Simulation summary

Calculations on (cyclopentadienyl)tris(dimethylamido)hafnium adsorbed on a full inhibitor layer of butyltrihydroxysilane (bound by Si(nBu)(OH)3 + OH* → SiC4H11O3* + H2O; 4.2 per nm²) on amorphous HfO<sub>2</sub> film surface with an areal OH density of 6.7/nm² (1.19 nm² slab cell, gas phase at 10 Pa) with transition-state theory on rev-vdW-DF2//r2SCAN+rVV10 (remark: not checked against measurements; one patch of a glass that a learned potential made; the reference layer relaxed to a lower form; with estimated vibrations) yield a log10 of the equilibrium fractional coverage by the intact molecule, ignoring reactions (250 °C) of -9.8.

Calculations on the reaction MoCl5 → MoCl4* + Cl* at a full inhibitor layer of (dimethylamino)trimethylsilane (bound by SiMe3(NMe2) + H* → SiC3H9* + C2H7N; 3.4 per nm²) on amorphous TiO<sub>2</sub> film surface with an areal OH density of 4.1/nm² (1.46 nm² slab cell, gas phase at 10 Pa) with transition-state theory on optB88-vdW//r2SCAN+rVV10 (remark: not checked against measurements; from a constrained structure, not a true saddle; one patch of a glass that a learned potential made; the top may be a constrained point on the way into the layer; with estimated vibrations) yield a log10 of the rate constant of the reaction from the adsorbed state in s⁻¹ (400 °C) of 6.8.

With transition-state theory on r2SCAN+rVV10, we obtain for a single Cu adatom at an A step (with a square microfacet), with Ge in every second site of its edge, of Cu(111) (remark: this method missed its lab check on barriers; the added element's arrangement is assumed) a rate per path of descending the step by a hop (25 °C) of 130000 s⁻¹, a rate per path of descending the step by a hop (100 °C) of 3.6e+06 s⁻¹, a rate per path of descending the step by a hop (250 °C) of 1.6e+08 s⁻¹ and a rate per path of descending the step by a hop (400 °C) of 1.3e+09 s⁻¹.

With ωB97X-D3(BJ), we obtain for gaseous CCl2⁻ (doublet, anion of: dichloromethylene) a harmonic wavenumber (mode 1 of 3 in ascending order) of 258 cm-1, a harmonic wavenumber (mode 2 of 3 in ascending order) of 492 cm-1 and a harmonic wavenumber (mode 3 of 3 in ascending order) of 567 cm-1.

Calculations on an O atom (bonded to 1 Al at 1.75 Å and 1 Ta at 1.86 Å with an angle of 132°; 3.4 Å from the defect's centre; 2.0 Å into the amorphous Al2O3 from the electrode's outer plane) at an O vacancy (2.0 Å into the amorphous Al2O3 from the electrode's outer plane) in a stack of amorphous Al<sub>2</sub>O<sub>3</sub> sandwiched between TaN(001) electrodes with 4.8 additional O atoms/nm² with LAK ΔSCF on r2SCAN geometries (remark: atoms' shifts narrowly missed their lab check; one small model of the interface; the stack has a lower, rebuilt form; a lower structure may be missing; the oxide's binding energies are probably too high) yield a core-level O 1s binding energy (from the Fermi level, calibrated to one measured line) of 531.01 eV.

Calculations on the aqueous cleavage of the Si-N bond of Si(NH2)2F-NHSiH3 (a cluster model of silicon nitride) by F⁻ (2 further explicit waters, etchant at 1 mol/L, associative path) with DLPNO-CCSD(T)/CBS//B3LYP-D4 plus ωB97M-V/SMD solvation (remark: this method missed its lab check) yield a Gibbs energy of the third intermediate relative to the separated reactants (adduct, 25 °C) of 17.1 kJ/mol, a Gibbs energy of the fourth intermediate relative to the separated reactants (adduct, 25 °C) of 54.0 kJ/mol, a Gibbs energy of the fifth transition state relative to the separated reactants (Si-N breaks and H transfer, 25 °C) of 62.2 kJ/mol and a Gibbs energy of the product complex relative to the separated reactants (25 °C) of -26.0 kJ/mol.

With r2SCAN, we obtain for a C-for-Si substitution next to a Si vacancy defect in α-quartz silica (charge 0, C1 symmetry, local vibrational mode: the 3rd highest of 5, in a phonon gap) (remark: its lab check passed, but had no case like this; may depend on the cell's size and k-points) an isotope shift of the harmonic wavenumber (¹⁸O in place of ¹⁶O at the defect's O) of -2.1 cm-1.

With rev-vdW-DF2//r2SCAN+rVV10, we obtain for the removal of one surface atom as NH3(g) on H-adsorbed TiN(100) (θ = 16.8 H/nm², initially adsorbate-free surface) (0.71 nm^2 surface supercell) (remark: not checked against measurements; a rebuilt layer, which a real surface needn't reach; an upper bound) a removal energy (at the easiest site found, with any ligands taken from the surface) of 1.39 eV.